DFT results

HSE06 hybrid DFT gives AgAuAl2S4 in I-4 a maximum zone-centre phonon frequency ω<sub>max</sub> of the modelled cell of 443.2 cm^-1. r2SCAN+D3(BJ) gives Y2GeBr2 in C2/m a maximum zone-centre phonon frequency ω<sub>max</sub> of the modelled cell of 229.2 cm^-1. PET-OMat-S (machine-learned potential) predicts that NbTi<sub>3</sub>C in Pm-3m has a maximum zone-centre phonon frequency ω<sub>max</sub> of the modelled cell of 578.4 cm^-1. r2SCAN meta-GGA predicts that VLu<sub>2</sub>AsO<sub>8</sub> in I-4m2 has a maximum zone-centre phonon frequency ω<sub>max</sub> of the modelled cell of 918.9 cm^-1. r2SCAN meta-GGA gives NiCoLa<sub>2</sub>O<sub>6</sub> in R-3 a maximum zone-centre phonon frequency ω<sub>max</sub> of the modelled cell of 575.9 cm^-1, a largest on-site spin moment of 1.470 μ_B and a mixing energy relative to LaNiO<sub>3</sub> and LaCoO<sub>3</sub> in the R-3c structure of -13.58 meV per atom. HSE06 hybrid DFT predicts that Zn<sub>2</sub>Mg<sub>2</sub>Hg<sub>3</sub>Se<sub>7</sub> in P1 has a maximum zone-centre phonon frequency ω<sub>max</sub> of the modelled cell of 284.4 cm^-1 and a mixing energy relative to Hg<sub>3</sub>Zn<sub>4</sub>Se<sub>7</sub> and Hg<sub>3</sub>Mg<sub>4</sub>Se<sub>7</sub> in the R3 structure of 2.166 meV per atom. PET-MAD-S 1.6 (machine-learned potential) gives Cd<sub>2</sub>MgTeSe<sub>2</sub> in C2/m a maximum zone-centre phonon frequency ω<sub>max</sub> of the modelled cell of 232.3 cm^-1. GGA-PBEsol predicts that LiIBr2 in C2/m has a maximum zone-centre phonon frequency ω<sub>max</sub> of the modelled cell of 238.3 cm^-1. HSE06 hybrid DFT gives VLaO<sub>4</sub> in I4<sub>1</sub>/a a maximum zone-centre phonon frequency ω<sub>max</sub> of the modelled cell of 878.8 cm^-1. DFT-LDA gives CdZn3Te4 in Pmm2 a maximum zone-centre phonon frequency ω<sub>max</sub> of the modelled cell of 194.4 cm^-1. r2SCAN meta-GGA gives FeCaOS in Cmc2<sub>1</sub> (at the lattice parameters of CaCoOS) a maximum zone-centre phonon frequency ω<sub>max</sub> of the modelled cell of 680.6 cm^-1 and a largest on-site spin moment of 3.068 μ_B. HSE06 hybrid DFT gives InAsO<sub>4</sub> in Cmmm a maximum zone-centre phonon frequency ω<sub>max</sub> of the modelled cell of 821.6 cm^-1. r2SCAN meta-GGA gives CuAuAgPSe<sub>4</sub> in I-4 a maximum zone-centre phonon frequency ω<sub>max</sub> of the modelled cell of 350.3 cm^-1. r2SCAN meta-GGA predicts that MgGaAlS3Te in P1 has a maximum zone-centre phonon frequency ω<sub>max</sub> of the modelled cell of 434.0 cm^-1. HSE06 hybrid DFT gives MgGeAs<sub>2</sub> in Pna2<sub>1</sub> a maximum zone-centre phonon frequency ω<sub>max</sub> of the modelled cell of 298.0 cm^-1. r2SCAN meta-GGA gives AgRb<sub>4</sub>CsO<sub>2</sub>Te in P4/mmm a maximum zone-centre phonon frequency ω<sub>max</sub> of the modelled cell of 523.7 cm^-1 and a mixing energy relative to Cs<sub>5</sub>AgO<sub>2</sub>Te and Rb<sub>5</sub>AgO<sub>2</sub>Te in the P4/mmm structure of 2.146 meV per atom.